Calculated properties

the gas-phase reaction ZrCp2Me2 + NH3 → ZrCp2Me(NH2) + CH4 was studied in ωB97M(2)//PBE0-D3(BJ) (remark: not checked against measurements; the barrier from the reactants' complex may be much higher), where its one-step enthalpic barrier at 298 K, measured from the isolated reactants equals 70.0 kJ/mol. the gas-phase reaction SiMe3Cl + NH3 → SiMe2Cl(NH2) + CH4 was studied in ωB97M-V//PBE0-D3(BJ) (remark: not checked against measurements; the barrier from the reactants' complex may be much higher), where its one-step enthalpic barrier at 298 K, measured from the isolated reactants equals 225.4 kJ/mol, its one-step Gibbs activation energy at 298 K and 1 bar with respect to the free reactants equals 269 kJ/mol, its one-step Gibbs activation energy at 500 K and 1 bar with respect to the free reactants equals 299 kJ/mol and its one-step Gibbs activation energy at 700 K and 1 bar with respect to the free reactants equals 330 kJ/mol. Within ωB97M-V//ωB97X-D3(BJ), gas-phase abstraction from SiH2I2 by SiH3 to form SiH2I and SiH3I (remark: this method missed its lab check on activation energies) is found to have an enthalpy barrier at 298 K with respect to the free reactants on the doublet potential energy surface of 22.6 kJ/mol. Within CCSD(T)//PBE0-D3(BJ), the gas-phase reaction Si(iBu)F3 → SiHF3 + Me2C=CH2 (remark: not checked against measurements) is found to have a HTS − H_reactants at 298 K, single step of 313.7 kJ/mol. Within PW6B95-D3(BJ)//ωB97X-D3(BJ), the homogeneous gas-phase protolytic reaction between Zn(CH3)2 and CH3OH producing Zn(CH3O)(CH3) and CH4 (remark: the same calculation in ωB97M-V missed its lab check on activation energies) is found to have a 298 K activation enthalpy for the singlet channel measured from the separated-reactant asymptote of 67.2 kJ/mol. the gas-phase reaction SiMe3(NHiPr) → SiHMe3 + HN=CMe2 was studied in CCSD(T)//PBE0-D3(BJ) (remark: not checked against measurements), where its HTS − H_reactants at 298 K, single step equals 317.4 kJ/mol. Within r2SCAN-D4//ωB97X-D3(BJ), the gas-phase protolysis Rh(C2H4)2Cp + HCOOH → Rh(C2H4)2(HCOO) + CpH (remark: the same calculation in ωB97M-V missed its lab check on activation energies; part of the path wasn't followed, so the barrier may be higher) is found to have a 298 K activation enthalpy for the singlet channel measured from the separated-reactant asymptote of 75.5 kJ/mol. the gas-phase reaction GeH3I → GeH2 + HI was studied in ωB97M(2)//PBE0-D3(BJ) (remark: not checked against measurements; the saddle lies below the separated products), where its HTS − H_reactants at 298 K, single step equals 212.1 kJ/mol. Within ωB97M-V//PBE0-D3(BJ), the gas-phase reaction SiF3(NHiPr) → SiHF3 + HN=CMe2 (remark: not checked against measurements) is found to have a HTS − H_reactants at 298 K, single step of 283.9 kJ/mol, an activation Gibbs energy ΔG‡ at 298 K and 1 bar for a single step of 288 kJ/mol, an activation Gibbs energy ΔG‡ at 500 K and 1 bar for a single step of 290 kJ/mol and an activation Gibbs energy ΔG‡ at 700 K and 1 bar for a single step of 293 kJ/mol. Within ωB97M(2)//PBE0-D3(BJ), the gas-phase reaction SiH3N(C(CH3)(NCH3))(CH3) → HMe-amd + SiH2 (HMe-amd: N,N'-dimethylacetamidine) (remark: the same calculation in ωB97M-V missed its lab check on main-group barriers; the saddle lies below the separated products) is found to have a transition-state enthalpy relative to reactants at 298 K, one step of 147.4 kJ/mol. the gas-phase oxidative addition Ru(C2H5)Cp(CO) + SiH2Cl2 → RuH(SiHCl2)(C2H5)Cp(CO) was studied in PW6B95-D3(BJ)//ωB97X-D3(BJ) (remark: the same calculation in ωB97M-V missed its lab check on activation energies), where its 298 K activation enthalpy for the singlet channel measured from the separated-reactant asymptote equals 36.5 kJ/mol. the gas-phase reaction SiF3(NEt2) → SiHF3 + EtN=CHMe was studied in ωB97M(2)//PBE0-D3(BJ) (remark: not checked against measurements), where its HTS − H_reactants at 298 K, single step equals 299.0 kJ/mol. the gas-phase reaction Al(dmap)(CH3)2 → Al(CH3N(CH3)CH2CH(CH2)O)(CH3) + CH4 (dmap: 1-dimethylamino-2-propoxide) was studied in ωB97M(2)//PBE0-D3(BJ) (remark: the same calculation in ωB97M-V missed its lab check on main-group barriers), where its transition-state enthalpy relative to reactants at 298 K, one step equals 282.9 kJ/mol. Within CCSD(T)//ωB97X-D3(BJ), the gas-phase ligand-exchange reaction CuCl + SiH2Cl2 → CuH + SiHCl3 (remark: not checked against measurements; the saddle lies below the separated products; its basis overbinds saddles with such heavy atoms, so the barrier is probably too low) is found to have a 298 K activation enthalpy for the singlet channel measured from the separated-reactant asymptote of 14.4 kJ/mol. Within PBE0-D3(BJ), the gas-phase reaction P(NEt2)3 → P(NHEt)(NEt2)2 + C2H4 (remark: not checked against measurements) is found to have a HTS − H_reactants at 298 K, single step of 280.1 kJ/mol and an entropy change from reactants to transition state at 298 K and 1 bar, one step of -4 J/(mol K). the gas-phase reaction Hf(NHMe)(NMe2)3 → HfH(NMe2)3 + HN=CH2 was studied in ωB97M-V//PBE0-D3(BJ) (remark: not checked against measurements; the saddle lies below the separated products), where its HTS − H_reactants at 298 K, single step equals 173.4 kJ/mol, its activation Gibbs energy ΔG‡ at 298 K and 1 bar for a single step equals 181 kJ/mol, its activation Gibbs energy ΔG‡ at 500 K and 1 bar for a single step equals 184 kJ/mol and its activation Gibbs energy ΔG‡ at 700 K and 1 bar for a single step equals 187 kJ/mol. the gas-phase reaction BEt3 + NH3 → BEt2(NH2) + C2H6 was studied in CCSD(T)//PBE0-D3(BJ) (remark: not checked against measurements; the barrier from the reactants' complex may be much higher), where its one-step enthalpic barrier at 298 K, measured from the isolated reactants equals 91.7 kJ/mol. Within PBE0-D3(BJ)//ωB97X-D3(BJ), the gas-phase protolysis Ru(EtCp)(dmpd) + N2H4 → Ru(NH2NH)(dmpd) + EtCpH (EtCpH: 1-ethylcyclopentadiene, dmpd: 2,4-dimethylpentadienyl) (remark: the same calculation in ωB97M-V missed its lab check on activation energies; the saddle lies below the separated products; part of the path wasn't followed, so the barrier may be higher) is found to have a 298 K activation enthalpy for the singlet channel measured from the separated-reactant asymptote of 137.3 kJ/mol. Within r2SCAN-D4//ωB97X-D3(BJ), the gas-phase reaction MoCl5 + Si(NH2)(OSiH3)3 → Mo(NH2)Cl4 + SiCl(OSiH3)3 (second reactant: a molecular model of an amino group on oxide; surface modeled: silicon oxynitride) (remark: not checked against measurements) is found to have an enthalpy barrier at 298 K with respect to the free reactants on the doublet potential energy surface of 8.4 kJ/mol. the gas-phase insertion pathway from SiHCl3 + SiF2 to SiHF2SiCl3 was studied in r2SCAN-D4//ωB97X-D3(BJ) (remark: the same calculation in ωB97M-V missed its lab check on activation energies), where its 298 K activation enthalpy for the singlet channel measured from the separated-reactant asymptote equals 87.7 kJ/mol. Within CCSD(T)//PBE0-D3(BJ), the gas-phase reaction Y(OtBu)3 → Y(OH)(OtBu)2 + Me2C=CH2 (remark: not checked against measurements) is found to have a HTS − H_reactants at 298 K, single step of 280.2 kJ/mol. the gas-phase reaction GaCl2(NMe2) → GaHCl2 + MeN=CH2 was studied in ωB97M(2)//PBE0-D3(BJ) (remark: not checked against measurements), where its HTS − H_reactants at 298 K, single step equals 187.0 kJ/mol. the gas-phase reaction Bi(NEtMe)3 → BiH(NEtMe)2 + MeN=CHMe was studied in ωB97M(2)//PBE0-D3(BJ) (remark: not checked against measurements), where its HTS − H_reactants at 298 K, single step equals 193.9 kJ/mol. Within PBE0-D3(BJ), the gas-phase reaction HfI4 + NH3 → HfI3(NH2) + HI (remark: not checked against measurements; the saddle lies below the separated products; the barrier from the reactants' complex may be much higher) is found to have a one-step enthalpic barrier at 298 K, measured from the isolated reactants of 58.8 kJ/mol and a single-step activation entropy from isolated reactants at T = 298 K, p = 1 bar of -127 J/(mol K). Within PBE0-D3(BJ)//ωB97X-D3(BJ), the gas-phase reaction HfCp2Cl2 + HOSiH2OSiH2OH → Hf(OSiH2OSiH2OH)Cp2Cl + HCl (path: proton relay through the neighboring OH; second reactant: a molecular model of a pair of neighbouring silanols; surface modeled: silica) (remark: not checked against measurements; the direct proton transfer may be lower) is found to have a 298 K activation enthalpy for the singlet channel measured from the separated-reactant asymptote of 4.6 kJ/mol. gas-phase ligand exchange between MoOCl4 and SiH3N(CH3)2 to form MoO(N(CH3)2)Cl3 and SiH3Cl was studied in ωB97M-V//ωB97X-D3(BJ) (remark: not checked against measurements), where its 298 K activation enthalpy for the singlet channel measured from the separated-reactant asymptote equals 16.7 kJ/mol. Within CCSD(T)//ωB97X-D3(BJ), the gas-phase ligand-exchange reaction MoF6 + Si2H6 → MoHF5 + SiH3SiH2F (remark: not checked against measurements; its basis overbinds saddles with such heavy atoms, so the barrier is probably too low) is found to have a 298 K activation enthalpy for the singlet channel measured from the separated-reactant asymptote of 87.9 kJ/mol. Within PW6B95-D3(BJ)//ωB97X-D3(BJ), the homogeneous gas-phase protolytic reaction between TaCl5 and HCOOH producing Ta(HCOO)Cl4 and HCl (remark: the same calculation in ωB97M-V missed its lab check on activation energies) is found to have a 298 K activation enthalpy for the singlet channel measured from the separated-reactant asymptote of -0.1 kJ/mol. TaCl5 + Si2Cl6 → Ta(SiCl3)Cl4 + SiCl4 (silylation, gas phase) was studied in r2SCAN-D4//ωB97X-D3(BJ) (remark: not checked against measurements; a far lower saddle may exist), where its 298 K activation enthalpy for the singlet channel measured from the separated-reactant asymptote equals 175.2 kJ/mol. the gas-phase reaction B(NEtMe)3 → B(NHMe)(NEtMe)2 + C2H4 was studied in ωB97M-V//PBE0-D3(BJ) (remark: not checked against measurements), where its HTS − H_reactants at 298 K, single step equals 290.0 kJ/mol, its activation Gibbs energy ΔG‡ at 298 K and 1 bar for a single step equals 288 kJ/mol, its activation Gibbs energy ΔG‡ at 500 K and 1 bar for a single step equals 287 kJ/mol and its activation Gibbs energy ΔG‡ at 700 K and 1 bar for a single step equals 286 kJ/mol. the gas-phase reaction Sn(OtBu)4 + H2O → Sn(OH)(OtBu)3 + tBuOH was studied in ωB97M-V//PBE0-D3(BJ) (remark: not checked against measurements; the saddle lies below the separated products; the barrier from the reactants' complex may be much higher), where its one-step enthalpic barrier at 298 K, measured from the isolated reactants equals 9.2 kJ/mol, its one-step Gibbs activation energy at 298 K and 1 bar with respect to the free reactants equals 56 kJ/mol, its one-step Gibbs activation energy at 500 K and 1 bar with respect to the free reactants equals 88 kJ/mol and its one-step Gibbs activation energy at 700 K and 1 bar with respect to the free reactants equals 118 kJ/mol. Within ωB97M(2)//PBE0-D3(BJ), the gas-phase reaction HfCp2Cl2 + HF → HfCpFCl2 + CpH (remark: not checked against measurements; the barrier from the reactants' complex may be much higher) is found to have a one-step enthalpic barrier at 298 K, measured from the isolated reactants of 96.9 kJ/mol.